- amorphous In2O3, In atom (neighbours O at 2.08, 2.10, 2.11, 2.21 and 2.22 Å; nearest metal In at 3.31 Å; 2.68 Å from the defect) at interstitial H (charge +1; as a hydroxyl; nearest metals In at 2.7 Å, In at 2.7 Å, In at 2.7 Å, In at 3.2 Å and In at 3.8 Å): DFT (r2SCAN) (remark: such values missed their lab check, which had only other elements; a learned potential made the glass; the structure isn't a minimum in HSE06) ¹¹⁵In NMR quadrupolar coupling parameter C_Q 204 MHz, EFG asymmetry parameter η 0.49
- amorphous In-Ga-Zn-O (In:Ga:Zn = 2:3:1), In atom (bonded to 6 O at 2.13 to 2.42 Å), melt-quench model no. 5, without defects: LAK on r²SCAN geometries (remark: such values missed their lab check, which had only other elements; a learned potential made the glass) ¹¹⁵In NMR quadrupolar coupling parameter C_Q -100 MHz
- In-Zn-O in the amorphous phase (In:Zn at. ratio 5:1), In atom (bonded to 5 O at 2.06 to 2.17 Å), melt-quench model no. 3, without defects: LAK on r²SCAN geometries (remark: such values missed their lab check, which had only other elements; a learned potential made the glass) ¹¹⁵In NMR quadrupolar coupling parameter C_Q 233 MHz
- amorphous In-Ga-Zn-O (In:Ga:Zn = 4:1:1), In atom (bonded to 5 O; 3.99 Å from the defect) at an O vacancy with one H 3.6 Å away (charge -1; as H on metal; the missing O was bonded to 2 In, 1 Ga and 1 Zn; the metals nearest to the vacant site are Zn at 1.8 Å, In at 1.8 Å, Zn at 2.5 Å, In at 2.7 Å and In at 3.5 Å): HSE06 on r²SCAN geometries (remark: such values missed their lab check, which had only other elements; a learned potential made the glass; it may ionize in a larger cell; metals trap two of the electrons, and in HSE06 such forms are almost never as stable as charge +1) ¹¹⁵In NMR quadrupolar coupling parameter C_Q -273 MHz
- In-Ga-O in the amorphous phase (In:Ga at. ratio 2:1), In atom (neighbours O at 1.99, 2.04, 2.08 and 2.14 Å; nearest metal Ga at 3.19 Å; 2.4 Å from the defect) at an O vacancy (charge +2; the missing O was bonded to 2 In and 1 Ga; nearest metals Ga at 2.1 Å, In at 2.3 Å, In at 2.4 Å, In at 3.4 Å and In at 3.6 Å): LAK on r²SCAN geometries (remark: such values missed their lab check, which had only other elements; a learned potential made the glass) ¹¹⁵In NMR quadrupolar coupling parameter C_Q 331 MHz, EFG asymmetry parameter η 0.72
- In-Zn-O in the amorphous phase (In:Zn at. ratio 1:5), In atom (bonded to 6 O; 3.59 Å from the defect) at an O vacancy holding two H (charge +2; as one H on metal and a hydroxyl; the missing O was bonded to 4 Zn; nearest metals Zn at 1.7 Å, Zn at 2.0 Å, Zn at 2.2 Å, Zn at 2.6 Å and In at 3.1 Å): DFT (r2SCAN) (remark: such values missed their lab check, which had only other elements; a learned potential made the glass; includes a lasting rearrangement of the glass; the sign means little, as η is near 1) ¹¹⁵In NMR quadrupolar coupling parameter C_Q 88 MHz, EFG asymmetry parameter η 0.95
- amorphous In-Ga-Zn-O (In:Ga:Zn = 2:1:1), In atom (bonded to 5 O; 2.14 Å from the defect) at an O vacancy (charge +2; the missing O was bonded to 2 In, 1 Ga and 1 Zn; nearest metals In at 2.1 Å, Ga at 2.4 Å, In at 2.7 Å, Zn at 2.7 Å and In at 3.5 Å): LAK on r²SCAN geometries (remark: such values missed their lab check, which had only other elements; a learned potential made the glass) ¹¹⁵In NMR quadrupolar coupling parameter C_Q 139 MHz
- amorphous In-Ga-Zn-O (In:Ga:Zn = 1:1:2), In atom (bonded to 6 O; to 5 O without the defect; 3.75 Å from the defect) at interstitial H (charge -1; as H on metal; nearest metals Zn at 1.6 Å, Ga at 1.8 Å, Zn at 2.9 Å, Ga at 3.0 Å and Ga at 3.3 Å): LAK on r²SCAN geometries (remark: such values missed their lab check, which had only other elements; a learned potential made the glass; usually not the lowest form at this charge; includes a lasting rearrangement of the glass) ¹¹⁵In NMR quadrupolar coupling parameter C_Q 109 MHz
- In-Zn-O in the amorphous phase (In:Zn at. ratio 1:1), In atom (bonded to 5 O; 3.87 Å from the defect) at an O vacancy with one H 2.3 Å away (charge -1; as H on metal; the missing O was bonded to 1 In and 3 Zn; the metals nearest to the vacant site are In at 1.5 Å, Zn at 1.7 Å, Zn at 1.9 Å, Zn at 2.4 Å and Zn at 3.4 Å): HSE06 on r²SCAN geometries (remark: such values missed their lab check, which had only other elements; a learned potential made the glass; it may ionize in a larger cell; metals trap two of the electrons, and in HSE06 such forms are almost never as stable as charge +1) ¹¹⁵In NMR quadrupolar coupling parameter C_Q 259 MHz
- amorphous In-Ga-Zn-O (In:Ga:Zn = 3:2:1), In atom (bonded to 5 O; 3.36 Å from the defect) at an O vacancy holding two H (charge 0; as two H on metals; the missing O was bonded to 1 In, 1 Ga and 1 Zn; nearest metals Ga at 1.8 Å, Zn at 1.9 Å, In at 2.2 Å, Ga at 3.2 Å and Ga at 3.5 Å): HSE06 on r²SCAN geometries (remark: such values missed their lab check, which had only other elements; a learned potential made the glass; the sign means little, as η is near 1) ¹¹⁵In NMR quadrupolar coupling parameter C_Q -84 MHz
- amorphous In-Ga-Zn oxide (In:Ga:Zn = 2:1:3), In atom (bonded to 5 O and 1 H; to 6 O without the defect; 2.25 Å from the defect) at an O vacancy holding one H (charge +1; as H on metal; the missing O was bonded to 2 In and 2 Zn; nearest metals Zn at 2.0 Å, In at 2.3 Å, In at 2.3 Å, Zn at 3.0 Å and Zn at 3.1 Å): DFT (r2SCAN) (remark: such values missed their lab check, which had only other elements; a learned potential made the glass) ¹¹⁵In NMR quadrupolar coupling parameter C_Q 261 MHz, EFG asymmetry parameter η 0.79
- In-Zn-O in the amorphous phase (In:Zn at. ratio 2:1), In atom (bonded to 6 O at 2.14 to 2.32 Å), melt-quench model no. 6, without defects: r²SCAN with semicore states (remark: such values missed their lab check, which had only other elements; a learned potential made the glass) ¹¹⁵In NMR quadrupolar coupling parameter C_Q 192 MHz
- amorphous In-Ga oxide (In:Ga = 1:2), In atom (bonded to 5 O; 3.04 Å from the defect) at interstitial H (charge -1; as a hydroxyl; nearest metals Ga at 2.4 Å, Ga at 2.6 Å, In at 2.6 Å, Ga at 2.7 Å and In at 3.0 Å): DFT (r2SCAN) (remark: such values missed their lab check, which had only other elements; a learned potential made the glass; metals trap two of the electrons, and in HSE06 such forms are almost never as stable as charge +1; the sign means little, as η is near 1) ¹¹⁵In NMR quadrupolar coupling parameter C_Q -335 MHz, EFG asymmetry parameter η 0.92
- amorphous In-Ga-Zn oxide (In:Ga:Zn = 5:1:6), In atom (bonded to 5 O; to 4 O without the defect; 2.82 Å from the defect) at interstitial H (charge -1; as a hydroxyl; nearest metals Zn at 2.5 Å, Zn at 2.6 Å, Ga at 2.7 Å, In at 2.7 Å and In at 2.8 Å): LAK on r²SCAN geometries (remark: such values missed their lab check, which had only other elements; a learned potential made the glass; it may ionize in a larger cell; metals trap two of the electrons, and in HSE06 such forms are almost never as stable as charge +1; includes a lasting rearrangement of the glass) ¹¹⁵In NMR quadrupolar coupling parameter C_Q 135 MHz
- amorphous In-Ga-Zn-O (In:Ga:Zn = 1:3:6), In atom (bonded to 5 O; 3.99 Å from the defect) at an O vacancy (charge 0; the missing O was bonded to 1 In, 1 Ga and 2 Zn; nearest metals In at 1.6 Å, Ga at 1.9 Å, Zn at 2.1 Å, Zn at 2.1 Å and Zn at 3.5 Å): LAK on r²SCAN geometries (remark: such values missed their lab check, which had only other elements; a learned potential made the glass) ¹¹⁵In NMR quadrupolar coupling parameter C_Q 160 MHz
- amorphous In-Ga oxide (In:Ga = 1:1), In atom (with a share of the trapped electrons; neighbours O at 2.07, 2.25, 2.27 and 2.30 Å; nearest metal In at 2.75 Å; 1.87 Å from the defect) at an O vacancy with one H 2.5 Å away (charge -1; as H on metal; the missing O was bonded to 3 In; the metals nearest to the vacant site are In at 1.6 Å, In at 1.9 Å, In at 2.2 Å, Ga at 3.2 Å and In at 3.5 Å): DFT (r2SCAN) (remark: such values missed their lab check, which had only other elements; a learned potential made the glass; metals trap two of the electrons, and in HSE06 such forms are almost never as stable as charge +1) ¹¹⁵In NMR quadrupolar coupling parameter C_Q -390 MHz, EFG asymmetry parameter η 0.52
- amorphous In-Ga-Zn-O (In:Ga:Zn = 10:1:1), In atom (bonded to 5 O; 3.65 Å from the defect) at an O vacancy holding one H (charge -1; as H on metal; the missing O was bonded to 3 In; nearest metals In at 1.8 Å, In at 2.2 Å, In at 2.2 Å, In at 2.9 Å and In at 3.6 Å): HSE06 on r²SCAN geometries (remark: such values missed their lab check, which had only other elements; a learned potential made the glass; it may ionize in a larger cell; metals trap two of the electrons, and in HSE06 such forms are almost never as stable as charge +1) ¹¹⁵In NMR quadrupolar coupling parameter C_Q -236 MHz
- In-Ga-O in the amorphous phase (In:Ga at. ratio 1:5), In atom (bonded to 5 O; 2.50 Å from the defect) at an O vacancy (charge +2; the missing O was bonded to 2 In and 2 Ga; nearest metals Ga at 1.7 Å, Ga at 2.2 Å, In at 2.5 Å, In at 2.9 Å and Ga at 3.1 Å): HSE06 on r²SCAN geometries (remark: such values missed their lab check, which had only other elements; a learned potential made the glass; includes a lasting rearrangement of the glass) ¹¹⁵In NMR quadrupolar coupling parameter C_Q 190 MHz
- amorphous In-Ga-Zn-O (In:Ga:Zn = 2:1:2), In atom (bonded to 5 O; 3.63 Å from the defect) at interstitial H (charge -1; as a hydroxyl; nearest metals In at 2.6 Å, Zn at 2.6 Å, Zn at 2.6 Å, In at 2.7 Å and In at 2.8 Å): LAK on r²SCAN geometries (remark: such values missed their lab check, which had only other elements; a learned potential made the glass; it may ionize in a larger cell; metals trap two of the electrons, and in HSE06 such forms are almost never as stable as charge +1) ¹¹⁵In NMR quadrupolar coupling parameter C_Q 171 MHz
- underdense amorphous InGaZnO4 of density 5.53 g/cm³, In atom (bonded to 5 O; to 6 O without the defect; 2.43 Å from the defect) at an O vacancy holding two H (charge 0; as two H on metals; the missing O was bonded to 3 In and 1 Ga; nearest metals Ga at 1.9 Å, In at 2.3 Å, In at 2.4 Å, In at 2.8 Å and Zn at 3.3 Å): DFT (r2SCAN) (remark: such values missed their lab check, which had only other elements; a learned potential made the glass; includes a lasting rearrangement of the glass) ¹¹⁵In NMR quadrupolar coupling parameter C_Q -263 MHz, EFG asymmetry parameter η 0.48
- In-Ga-O in the amorphous phase (In:Ga at. ratio 3:1), In atom (bonded to 6 O at 2.12 to 2.36 Å) (the higher in coupling of 2 such), melt-quench model no. 6, without defects: LAK on r²SCAN geometries (remark: such values missed their lab check, which had only other elements; a learned potential made the glass) ¹¹⁵In NMR quadrupolar coupling parameter C_Q -124 MHz
- amorphous In-Ga-Zn-O (In:Ga:Zn = 1:1:4), In atom (bonded to 4 O and 1 H; to 5 O without the defect; 1.89 Å from the defect) at an O vacancy holding two H (charge 0; as two H on metals; the missing O was bonded to 2 In and 2 Zn; nearest metals In at 2.0 Å, Zn at 2.1 Å, Zn at 2.2 Å, In at 2.9 Å and Ga at 3.1 Å): LAK on r²SCAN geometries (remark: such values missed their lab check, which had only other elements; a learned potential made the glass) ¹¹⁵In NMR quadrupolar coupling parameter C_Q 170 MHz
- amorphous In-Zn oxide (In:Zn = 1:3), In atom (bonded to 5 O; 3.13 Å from the defect) at an O vacancy holding one H (charge -1; as H on metal; the missing O was bonded to 1 In and 3 Zn; nearest metals Zn at 1.9 Å, Zn at 2.0 Å, Zn at 2.1 Å, In at 2.2 Å and Zn at 3.1 Å): HSE06 on r²SCAN geometries (remark: such values missed their lab check, which had only other elements; a learned potential made the glass; it may ionize in a larger cell; metals trap two of the electrons, and in HSE06 such forms are almost never as stable as charge +1) ¹¹⁵In NMR quadrupolar coupling parameter C_Q 261 MHz
- amorphous In-Ga-Zn-O (In:Ga:Zn = 5:1:3), In atom (bonded to 5 O; 3.61 Å from the defect) at an O vacancy with one H 2.5 Å away (charge -1; as H on metal; the missing O was bonded to 3 In and 1 Zn; the metals nearest to the vacant site are In at 1.6 Å, In at 1.8 Å, Zn at 2.7 Å, In at 2.7 Å and In at 3.3 Å): LAK on r²SCAN geometries (remark: such values missed their lab check, which had only other elements; a learned potential made the glass; metals trap two of the electrons, and in HSE06 such forms are almost never as stable as charge +1) ¹¹⁵In NMR quadrupolar coupling parameter C_Q 401 MHz
- In-Zn-O in the amorphous phase (In:Zn at. ratio 1:2), In atom (bonded to 6 O; 3.88 Å from the defect) at an O vacancy holding one H (charge -1; as H on metal; the missing O was bonded to 3 In and 2 Zn; nearest metals In at 1.8 Å, Zn at 2.1 Å, In at 2.3 Å, In at 2.8 Å and Zn at 2.9 Å): LAK on r²SCAN geometries (remark: such values missed their lab check, which had only other elements; a learned potential made the glass; it may ionize in a larger cell; metals trap two of the electrons, and in HSE06 such forms are almost never as stable as charge +1) ¹¹⁵In NMR quadrupolar coupling parameter C_Q -173 MHz
- amorphous In-Ga-Zn oxide (In:Ga:Zn = 3:1:1), In atom (bonded to 6 O; to 5 O without the defect; 3.83 Å from the defect) at interstitial H (charge -1; as H on metal; nearest metals Zn at 1.6 Å, In at 1.9 Å, In at 3.0 Å, In at 3.4 Å and In at 3.5 Å): DFT (r2SCAN) (remark: such values missed their lab check, which had only other elements; a learned potential made the glass; usually not the lowest form at this charge) ¹¹⁵In NMR quadrupolar coupling parameter C_Q -174 MHz, EFG asymmetry parameter η 0.57